tetragonal GaSr₅Ge₂ (space group I4/mcm); r2SCAN; states at the Fermi level per eV per atom of its element (Sr 4d): 0.21; states at the Fermi level per eV per atom of its element (Ga 4s): 0.003; states at the Fermi level per eV per atom of its element (Ga 4p): 0.71; states at the Fermi level per eV per atom of its element (Ge 4s): 0.002; states at the Fermi level per eV per atom of its element (Ge 4p): 0.44
orthorhombic Rh₃Mn (space group Pmmn); r2SCAN; resistivity times mean free path along worst axis: 26.3 ×10⁻¹⁶ Ω m²